compound	system	functional	remark	transition level below conduction band (0/-1) [eV]	transition level above valence band (0/-1) [eV]
substitutional nitrogen impurity (N_O) in low-density (4.75 g cm⁻³) amorphous InGaZnO4	at an O site originally bonded to Ga at 1.82 Å, In at 2.15 Å, In at 2.16 Å	r2SCAN	a learned potential made the glass; not checked against measurements, and a related check on crystals missed; a single hole may be bound too weakly; one site in one model	0.53	1.07